Computed values

Crystal, Space group, System, Method, Remark, Result
amorphous InGaZnO4 quenched at 3 K/ps, -, "O atom (bonded to 1 In and 3 Zn; 2.54 Å from the defect) at an O vacancy holding two H (charge 0; as two H on metals; the missing O was bonded to 2 In and 2 Zn; nearest metals In at 2.0 Å, Zn at 2.0 Å, Zn at 2.2 Å, In at 2.7 Å and Ga at 3.3 Å)", r2SCAN, such values missed their lab check; a learned potential made the glass, C_Q (e²qQ/h) of ¹⁷O -3.29 MHz; electric field gradient asymmetry parameter 0.68
Ta5N6, P63/mcm, "Na on Ta's site, the lowest of the inequivalent sites", RPBE on r²SCAN geometries, not checked against measurements, dissolution energy of Na with elemental bulk Na and Ta as reference states 0.15 eV
amorphous InGaZnO_x (In/Ga/Zn molar ratio 2/1/2), -, "In atom (bonded to 5 O; 3.28 Å from the defect) at interstitial H (charge +1; as a hydroxyl; nearest metals In at 2.6 Å, Zn at 2.7 Å, In at 2.7 Å, Ga at 2.7 Å and In at 3.0 Å)", LAK on r²SCAN geometries, "such values missed their lab check, which had only other elements; a learned potential made the glass", ¹¹⁵In NMR quadrupolar coupling parameter C_Q -160 MHz
an O vacancy in amorphous In-Ga-Zn oxide (In:Ga:Zn = 3:2:1), -, 174-atom sample no. 8, HISS + transition-state theory with r²SCAN prefactors, a learned potential made the glass; not checked against measurements, "log D0 (base 10, D0 in cm²/s) from the Arrhenius relation D = D0 exp(-Ea/kT), q = +2, 100 to 400 °C -1.0"
Al1 N1, -, "Ni(Al), charge 0, spin 3/2, about C3v symmetry, nucleus: Al with 4 N at 1.88 to 1.90 Å, 3.11 Å from the atom with the most spin, mean of 6 alike", DD-PBE0 on HSE06 geometries, -, aluminum-27 nuclear quadrupole coupling eQV_zz/h 1.44 MHz; atomic spin population (Voronoi partitioning) 0.007 electrons
Ru, P6_3/mmc, "Co solute atom at the (0001) surface, non-reconstructed (01-19) vicinal with terraces of mean width 10.5 Å bounded alternately by A and B steps, Co adatoms decorating the close-packed A step (square-faceted riser) at a line density of 1 per 8.1 Å", LDA on rescaled PBEsol geometries, -, "Co site moment, m(Co) 1.1 Bohr magnetons"
"Ir(111), with a quarter layer of O in fcc hollows (2×2)", -, "band of the C-H stretch of CH bonded to two C and Ru (5 modes per cell) at the reacting site after the step RuCp2 → Ru(C5H5)* + C5H5*, slab model with a cell area of 1.0 nm²", r²SCAN+rVV10, such values missed their lab check in r2SCAN+rVV10; the product may have lower forms, harmonic band position averaged over modes with intensities as weights 3232 cm⁻¹; Morse-estimated fundamental ν01 3106 cm⁻¹; harmonic frequency of the deuterated isotopologue (D replacing H) 2404 cm⁻¹
4H-SiC, -, "silicon-site vanadium next to hydrogen in an interstitial position, polytype: 4H, defect charge: -1, total spin: 1/2, Si site: hexagonal, approx. defect point group: Cs", DD-PBE0 on HSE06 geometries, a mean over unlike nuclei or directions, combined contribution of all carbon atoms to the net spin magnetisation -0.04 electrons; combined contribution of all hydrogen atoms to the net spin magnetisation 0.03 electrons; combined contribution of all silicon atoms to the net spin magnetisation 0.07 electrons; combined contribution of all vanadium atoms to the net spin magnetisation 0.95 electrons